Task: estimate the DFT (r2SCAN) result for substitutional Hg on the Pd site in amorphous Pd78Cu6Si16 (mean across local environments, one per site) (remark: not checked against measurements; a learned potential made the glass).
Answer: substitution energy (against bulk Hg and bulk Pd) 0.51 eV

Q: What does RPBE give for Mo self-diffusion along the Σ13 (510)[001] symmetric tilt grain boundary in bcc Mo (remark: the same calculation in r2SCAN missed its lab check)?
A: The formation energy of the Mo vacancy is 1.16 eV and the formation energy of the Mo self-interstitial is 1.34 eV.

Q: What does ωB97M-V//r2SCAN+rVV10 give for Al(NMe2)3 adsorbed on a free monolayer of MoS2 (0.72 intact molecules per nm²) (remark: not checked against measurements; counts from the monomer, though the vapour can be largely dimers)?
A: The adsorption energy (negative if bound) is -0.91 eV.

Task: estimate the r2SCAN on HSE06 geometries result for a Cu interstitial in monoclinic HfO2 (charge +2, spin 1/2, about Ci symmetry, nucleus: O with 1 Cu at 1.90 Å and 3 Hf at 2.14 to 2.20 Å, 1.9 Å from the atom with the most spin, mean of 2 alike).
Answer: quadrupole coupling eQVzz/h of ¹⁷O -3.54 MHz and net spin on the atom (in its Voronoi cell) 0.104 electrons

Q: What does r2SCAN+rVV10 give for an inhibitor layer of butylamine (bound by BuNH2 → C4H11N*) on amorphous Si3N4 with surface densities of 4.3 NH2 and 4.3 NH per nm² (cell footprint 1.16 nm²) (remark: this method missed its lab check on layers' densities and losses; one patch of a glass that a learned potential made; sensitive to the site; the slab has a lower form)?
A: The reaction energy per added molecule (from 0 to 0.9 per nm²) is -1.02 eV.

Task: estimate the CCSD(T)//ωB97X-D3(BJ) result for the gas-phase dissociative electron attachment e⁻ + SiMe3(NC4H8) → SiMe3⁻ + NC4H8 (ligand: pyrrolidino) (remark: not checked against measurements).
Answer: thermochemical threshold energy at 0 K 3.20 eV

Q: What does DD-PBE0 on HSE06 geometries give for the As–H complex (As_{Si}–H_{i}) in alpha-quartz SiO2 [No. 154] (charge -1, spin 1/2, about C1 symmetry, nucleus: As with 3 O at 1.87 to 1.98 Å, part of the defect and with the most spin) (remark: this charge is never the stable one; the isotropic part lacks core polarization)?
A: The isotropic ⁷⁵As hyperfine coupling a is 191 MHz and the axial ⁷⁵As hyperfine coupling b (A∥ = a + 2b) is 297 MHz.

Task: estimate the r2SCAN+rVV10 with PBEsol's Born charges and ε∞ result for rutile TiO2 with 1 Al for Ti and 1 F for O in 8 formula units (lowest arrangement found, (110) film at +2% biaxial strain, space group P1, the ideal rutile cell's axes a ≤ b, single domain at 0 K and fixed strain) (remark: this method missed its lab check; the cell is polar, so this may be a frozen ferroelectric's response; r2SCAN+rVV10 missed a lab check of how strain shifts anatase's soft mode; undoped rutile TiO2 comes out much too soft).
Answer: polarization induced by 1 MV/cm (normal to the film, in the softer sense) 7.76 μC/cm² and energy density stored at 1 MV/cm (normal to the film, in the softer sense) 4.07 J/cm³

Q: What does ωB97M-V//ωB97X-D3(BJ) give for SiClBr2⁺ formation from gaseous SiClBr3⁺ by neutral loss of Br (remark: not checked against measurements)?
A: The dissociation energy at 0 K is 1.03 eV.

Task: estimate the HISS result for H at an interstitial site in amorphous In-Ga-Zn oxide (In:Ga:Zn = 5:1:3 at. ratio) (per-site values, averaged) (remark: a learned potential made the glass; leaves out levels buried in the valence band, so may be too shallow).
Answer: filled Kohn-Sham level of H relative to the conduction band minimum (charge -1) -2.37 eV

Q: What does scalar-relativistic LDA give for a pair of neutral Mn and Kr atoms in vacuum (lowest-lying state found, unrestricted orbitals) (remark: unlike r2SCAN's)?
A: The net number of unpaired spins (1.6 Å apart) is 3.

Task: estimate the PBEsol on r2SCAN geometries result for an added Li atom in a-MgAl2O4 (EF at midgap) (remark: not checked against measurements; a learned potential made the glass).
Answer: most stable charge state 1 e

Q: What does r2SCAN with semicore states give for an In atom (bonded to 5 O at 2.10 to 2.20 Å) in In-Ga-O in the amorphous phase (In:Ga at. ratio 1:2) (pristine structure from quench run 1) (remark: such values missed their lab check, which had only other elements; a learned potential made the glass)?
A: The quadrupole coupling C_Q of ¹¹⁵In is 162 MHz.

Q: What does PBEsol on HSE06 geometries give for Te on a lattice site in Si (charge +1, spin 1/2, about Td symmetry, nucleus: Si with 4 Si at 2.35 to 2.36 Å, 3.64 Å from the atom with the most spin, mean of 12 alike) (remark: probably depends on the cell's size; sensitive to the k-mesh)?
A: The net spin on the atom (in its Voronoi cell) is 0.008 electrons.

Q: What does r2SCAN + Boltzmann transport with a constant relaxation time give for Lu3Ir [Pnma] (r2SCAN structure, axes c < a < b) (remark: this method missed its lab check on Hall coefficients for a constant mean free path; the mean Hall coefficient's sign depends on the scattering that is assumed)?
A: The ordinary weak-field Hall coefficient at 295 K (negative if electron-like) (field along a) is -3.13 ×10⁻¹⁰ m³/C, the ordinary weak-field Hall coefficient at 295 K (negative if electron-like) (field along b) is 4.80 ×10⁻¹⁰ m³/C, the ordinary weak-field Hall coefficient at 295 K (negative if electron-like) (field along c) is 4.69 ×10⁻¹⁰ m³/C and the ordinary weak-field Hall coefficient at 295 K (negative if electron-like) (averaged over directions) is 2.12 ×10⁻¹⁰ m³/C.

Task: estimate the RPBE//rev-vdW-DF2 result for the reaction Al(C2H5)2* + CoCl2* → Al(C2H5)2Cl* + CoCl* on Al/Co-terminated CoAl(110) (remark: this method puts whole depositions too far uphill; the program warned about an electronic state).
Answer: reaction energy (each species adsorbed separately) -0.54 eV

Task: estimate the r2SCAN+rVV10 result for the reaction Hf(NMe2)4 → C8H23HfN4* + H* (by C-H scission; Hf(NMe2)4 = tetrakis(dimethylamido)hafnium) at a full inhibitor layer of thiophene (bound by thiophene → C4H3S* + ½ H2; 4.7 per nm²) on bare Cu(111) (1.48 nm² cell) (remark: an unconfirmed saddle; the inhibitors move aside, over an unknown barrier).
Answer: reacting C-H distance at the transition state 1.72 Å, reacting H-Cu distance at the transition state 1.70 Å and reacting C-Cu distance at the transition state 2.89 Å

Q: What does transition-state theory on optB88-vdW//r2SCAN+rVV10 give for the reaction HfCl4 → HfCl3* + Cl* at a full inhibitor layer of 2,2,6,6-tetramethyl-3,5-heptanedione (enol) (bound by Hthd → C11H19O2* + ½ H2; 1.9 per nm²) on bare Ru(0001) (1.57 nm² cell, gas at 10 Pa) (remark: not checked against measurements; a higher saddle may lie on the way; other bonds change too; the inhibitors move aside, over an unknown barrier; with estimated vibrations)?
A: The log10 of the net rate per site in s⁻¹, ignoring competing reactions (150 °C) is 4.2, the log10 of the net rate per site in s⁻¹, ignoring competing reactions (250 °C) is 4.1 and the log10 of the net rate per site in s⁻¹, ignoring competing reactions (350 °C) is 4.1.

Task: estimate the rev-vdW-DF2 result for the reaction Al(N(CH3)2)* → Al* + N(CH3)2* on Al-terminated θ-CuAl2(001).
Answer: Al-N distance in the transition state (breaking bond) 3.24 Å, magnitude of the transition state's imaginary frequency (rigid slab) 50 cm-1, net Bader charge on the adsorbate in the transition state -0.60 e and zero-point correction to the forward barrier -0.05 eV

Task: estimate the B2GP-PLYP-D3(BJ)//ωB97X-D3(BJ) result for the electron-induced heterolytic cleavage BeF2 → BeF⁺ + F⁻ in the gas phase (remark: not checked against measurements).
Answer: thermochemical threshold energy at 0 K 12.83 eV

Q: What does r2SCAN+rVV10 give for adsorbed SiH4 on the clean p(2×2)-reconstructed Si0.5Ge0.5(100) surface with buckled dimers (0.82 intact molecules per nm²) (remark: this method missed its lab check; one random arrangement of the alloy)?
A: The adsorption energy (negative if bound) is -0.44 eV.

Q: What does transition-state theory on rev-vdW-DF2//r2SCAN+rVV10 give for the reaction HfCl4 → HfCl3* + Cl* at a full inhibitor layer of (dimethylamino)trimethylsilane (bound by SiMe3(NMe2) → SiC5H14N* + ½ H2; 2.0 per nm²), less one molecule per cell, on bare Co(0001) slab (10 Pa gas pressure, 1.47 nm² cell) (remark: not checked against measurements; from a constrained structure, not a true saddle; with estimated vibrations)?
A: The Arrhenius activation energy of the reaction from the adsorbed state (250 °C) is 0.16 eV, the log10 of the rate constant of the reaction from the adsorbed state in s⁻¹ (250 °C) is 11.5, the log10 of the reverse rate constant in s⁻¹ (250 °C) is 12.0 and the log10 of the forward rate per site in s⁻¹, ignoring the reverse reaction (250 °C) is 4.1.

Task: estimate the DFT (r2SCAN) result for a neutral missing N atom in N1 V1 [No. 187] (with pure nitrogen as the reservoir for the removed atom) (remark: not checked against measurements).
Answer: formation energy 3.84 eV

Q: What does ωB97M-V/SMD//B3LYP-D4 give for Ge-H bond cleavage in Ge(SiH3)2F-H (SiGe cluster model) by aqueous HF2⁻ (direct mechanism with no adduct intermediate, 3 additional explicit waters, etchant concentration 1 mol/L) (remark: this method missed its lab check)?
A: The Gibbs energy of the reactant complex relative to the separated reactants (25 °C) is 12.2 kJ/mol, the Gibbs energy of the transition state relative to the separated reactants (2 Ge-F bonds form, Ge-H breaks and H transfer, 25 °C) is 115.2 kJ/mol and the Gibbs energy of the product complex relative to the separated reactants (25 °C) is -12.9 kJ/mol.